First-principles data

compound; space group; system; theory; result
Nb3Mo5; Im-3m; -; LDA (VWN); density of states N(E) averaged over approximately E_F ± 0.2 eV 0.511 states/eV per atom
Li2AgBiS4; I-42m; -; DD-RSH-CAM; calculated min. direct gap 1.527 eV
NiCoS2; P-4m2; ε_[100] = +1%, uniaxial; r2SCAN+rVV10; net magnetic moment μ 0.00 Bohr magnetons per atom
ordered MoSi0.5Ge1.5; C2; -; PBEsol; min. optical phonon freq. at Γ (imag. as negative) 105.8 cm^-1